DFT (r2SCAN) gives the (001) monoclinic NaCrTiO₄ surface [P2₁/m, monoclinic] an E_vac − E_VBM of 2.29 eV.
r²SCAN+rVV10 gives orthorhombic KPbCl₃ [Pnma, orthorhombic] a formation energy per atom of -1.78 eV/atom.
DFT (r2SCAN) predicts that the (010) monoclinic CuHgSiPS₂ surface [C2/m, monoclinic] has a specific surface energy of 0.19 J/m².
hybrid DFT (HSE06) gives CaPbS2 [R-3m] a theoretical band gap of 2.40 eV.
DFT (r2SCAN) predicts that B6AsN4 [P-3] has a density of 2.86 g/cm³, a cohesive energy of 6.30 eV/atom and a density of states at the Fermi level of 0.024 per eV per atom.
DFT (r2SCAN) gives a neutral Zn vacancy in alpha-ZnP2 [P43212] (Zn-rich) a defect formation enthalpy ΔHf of 3.46 eV.
DFT (r2SCAN) predicts that hexagonal CsTa₁₄Si₁₄N₃₅ [P-6, hexagonal] has a B0 of 84 GPa.
DFT (r2SCAN) gives orthorhombic HfTi₃Ge₄Sb₄ [Pmma, orthorhombic] a B0 of 107 GPa.
DFT (r2SCAN) gives WC-type RuB a formation energy per atom of -0.36 eV/atom.
hybrid DFT (HSE06) predicts that TiSn2O6 [Pbcn] has a net magnetization of 0.00 Bohr magnetons per atom.
DFT (r2SCAN) predicts that tetragonal Mo₂N [I4₁/amd, tetragonal] has a net magnetization of 0.00 Bohr magnetons per atom.
r²SCAN+U gives rhombohedral HgMnTe₃O₁₂ [R-3, rhombohedral] a density of 6.85 g/cm³ and a signed distance to the hull of all other phases (positive above) of 182 meV per atom.
r²SCAN+rVV10 gives rhombohedral Sr₇Pt₄Ag₂Sb₆Cl₂ [R-3m, rhombohedral] a B0 of 57 GPa.
r²SCAN+rVV10 gives monoclinic LaGdBi₃₀O₁₆Se₃₂ [Pm, monoclinic] (remark: the magnetic order is undecided) a net magnetization of 0.09 Bohr magnetons per atom.
DFT (r2SCAN) gives the point defect Heᵢ in rhombohedral NaTaN₂ [R-3m, rhombohedral] a binding energy (BE) of one additional He atom of -1.34 eV, a V(host + one He atom) − V(host) of 7.0 Å³ and a change in total magnetization of the cell upon insertion of one He atom of 0.00 μ_B.
DFT (r2SCAN) predicts that trigonal Ta₄Al₄Si₂C₉ [P-3m1, trigonal] has a volume of 11.0 A^3/atom.
DFT (r2SCAN) predicts that monoclinic Mo₃ReSi₈ [Pm, monoclinic] has a net magnetization of 0.00 Bohr magnetons per atom.
HSEsol predicts that triclinic Zn₈Ga₄NbSb₃N₁₆ [P1, triclinic] has a volume of 12.1 A^3/atom.
DFT (r2SCAN) predicts that rhombohedral ordered Ge₀.₂₅Si₀.₇₅ [R-3m, rhombohedral] has a B0 of 91 GPa.
DFT (r2SCAN) gives orthorhombic Tb₂Ni₂Al [Immm, orthorhombic] (remark: 4f levels left out) a theoretical band gap of 0.00 eV.
DFT (r2SCAN) gives HfCd [P4/nmm] a shear modulus of 39 GPa and a Young's modulus of 102 GPa.
DFT (r2SCAN) gives the (11-20) rhombohedral Mg₇Si₆PoF₄₂ surface [R-3, rhombohedral] a specific surface energy of 0.75 J/m².
DFT (r2SCAN) gives orthorhombic La₂Ni₃ [Cmcm, orthorhombic] a shear modulus of 18 GPa and a Young's modulus of 49 GPa.
DFT (r2SCAN) predicts that tetragonal NiPt [I4₁/amd, tetragonal] has a shear modulus of 77 GPa and a Young's modulus of 209 GPa.
DFT (PBEsol) predicts that orthorhombic TaVB₂ [Cmcm, orthorhombic] has a shear modulus of 231 GPa and a Young's modulus of 551 GPa.
vdW-DF3-opt2 gives monoclinic Na₂(NH₃)₂Te [C2/m, monoclinic] a net magnetization of 0.00 Bohr magnetons per atom.
hybrid DFT (HSE06) gives monoclinic Ba₁₆TiOsW₆O₄₀ [Cm, monoclinic] a theoretical band gap of 2.12 eV.
BEEF-vdW, on RPBE's structures predicts that the (100) orthorhombic Ag₃Ga₂Te₅ surface [Imm2, orthorhombic] (slab: large) has an adsorption energy ΔE_ads of COOH calculated with the BEEF-vdW functional of -0.17 eV, an adsorption energy ΔE_ads of HCOO calculated with the BEEF-vdW functional of -0.03 eV and an E_ads(COOH) − E_ads(HCOO) (BEEF-vdW) of -0.14 eV.
the study of doping limits (r²SCAN, against HSE06's band edges) gives tetragonal TaBO₄ [I4₁/amd, tetragonal] an n-type Fermi-level limit below EC of -0.03 eV.
DFT (r2SCAN) gives hexagonal BaAl₂O₄ [P6₃/mcm, hexagonal] a r2SCAN high-frequency relative permittivity of 2.93.
r²SCAN+rVV10 predicts that monoclinic In₂₃MoAs₈Te₂₄ [Cm, monoclinic] has a volume of 33.1 A^3/atom.
hybrid DFT (HSE06) predicts that orthorhombic Bi₂SiO₅ [Cmc2₁, orthorhombic] has a net magnetization of 0.00 Bohr magnetons per atom.